Formula	Symmetry	Case	Theory	Remark	Result
an extra N atom in amorphous W64B20N16	-	mean over cells	r²SCAN on a learned potential's geometries	a learned potential made the glass; too high, as those sites weren't relaxed in DFT	median excess energy of the other sites over the most stable one 2.34 eV
a-In-Zn-O (cation ratio In:Zn = 1:3)	-	O atom (bonded to 1 In and 3 Zn; 3.62 Å from the defect) at an O vacancy holding one H (charge -1; as H on metal; the missing O was bonded to 3 In and 1 Zn; nearest metals Zn at 1.8 Å, In at 1.9 Å, Zn at 2.0 Å, In at 2.8 Å and In at 3.7 Å)	r2SCAN	such values missed their lab check; a learned potential made the glass; it may ionize in a larger cell; metals trap two of the electrons, and in HSE06 such forms are almost never as stable as charge +1; includes a lasting rearrangement of the glass	¹⁷O quadrupole coupling C_Q (eQV_zz/h) 1.85 MHz; EFG asymmetry parameter η 0.58
antipolar orthorhombic (Pbca) HfO2 with Se on 3.12% of the anion sites	-	fully relaxed Hf32O62Se2 supercell	r²SCAN+rVV10	not checked against measurements	calculated bandgap energy (counting any defect levels) 2.6 eV
H interstitial in amorphous In-Hf-O (In:Hf = 5:1)	-	155-atom model no. 2, E_F = E_CBM, chemical potential from ½H2	HSE06	a learned potential made the glass; not checked against measurements	E_form (q = +1, most stable site) -0.93 eV; most-stable-site formation energy (charge -1, only hydridic H counted at -1) 1.00 eV; formation energy of a hydroxyl with two nearby trapped electrons at the most stable site in charge state -1 0.59 eV
vacancy-mediated diffusion of substitutional Nb paired with a vacancy on the Al sublattice along the Σ3 (112)[1-10] symmetric tilt boundary of CsCl-type IrAl	-	-	RPBE	not checked against measurements	E_segr vs the same defect in bulk IrAl (<0 = bound) -0.43 eV
rutile GeO2 (P42/mnm) with F at 2.08% of the O positions and a dopant density of 1.5 × 10²¹ /cm³	-	periodically repeated neutral dopants, lattice constants fixed at the undoped r2SCAN values, no SOC	HSE06 on r²SCAN geometries	not checked against measurements	impurity scattering potential for electrons (rms matrix element times cell volume) at q = 0.73 Å⁻¹ and 1.54 eV from the conduction band edge 30 eV Å³
Ga on Si's site near the interface of amorphous SiO2 on amorphous InGaZnO4	-	1.8 Å into the amorphous SiO2 from interface 2, at a site bonded to 4 O	HSE06	one site in one model; shallow levels aren't counted	stable charge state at the VBM of amorphous InGaZnO4 1 e; stable charge state at the CBM of amorphous InGaZnO4 -1 e
MgZnO2:F (Pmc2₁, No. 26) with F substituting for 1.56% of the O (6.6×10²⁰ cm⁻³)	-	ordered alloy, periodic array of neutral dopants, site beside 2 Mg and 2 Zn, at the undoped r2SCAN lattice, site symmetry m, no spin-orbit coupling	TASK on r²SCAN geometries	not checked against measurements; another form is close in energy, and other methods may prefer it	change in energy with doping of the lowest level arising from valence band edge splitting -0.054 eV; spectral weight in the lowest-energy level arising from valence band edge splitting 30 %; valence band edge shift due to doping (second split component from the bottom) 0.024 eV; Bloch spectral weight of the second level of the split VBM in order of increasing energy 61 %
the reaction Co(cyclo[C(CHCH3)CHCHCHCH])* → Co* + cyclo[C(CHCH3)CHCHCHCH]* on Co/Si-terminated CoSi2(110)	-	-	r²SCAN+rVV10//rev-vdW-DF2	the same calculation in rev-vdW-DF2 missed its lab check; the surface itself rearranges	forward activation barrier from the adsorbed reactant 0.72 eV
Cu2Al3	P-3m1	free-standing 1.23 nm thick (11-20) film, 6 atomic layers	RPBE on rescaled r²SCAN geometries	not checked against measurements	per-atom excess energy E_exc vs. bulk (0 K) 0.125 eV atom⁻¹; effective surface energy γ_eff at 0 K (excess energy per nominal area) 0.82 J/m^2
bare monoclinic HfO2 (-111) slab	-	band of the rock of CH3 bonded to N (the higher in wavenumber of 2 such; one mode per cell) at the reacting site after the step SiMe3(NMe2) → SiMe3* + NMe2*, simulation cell of 1.3 nm²	PBEsol	such values missed their lab check in r2SCAN+rVV10; the product may have lower forms	harmonic vibrational frequency 1156 cm-1
zinc(II) selenide	-	substitutional P on the Se site (P_Se), -1 charge state, 1 × 10²⁰ defects per cm³, excluding phonon scattering by free carriers	PBEsol (partly with r²SCAN force constants) + T-matrix and Boltzmann transport	the same calculation in r2SCAN missed its lab check on dopants that give free carriers; the defect's scattering is probably a little low	lattice thermal conductivity reduction at room temperature 9.5 %; excess thermal resistivity at room temperature 5.8 m K/kW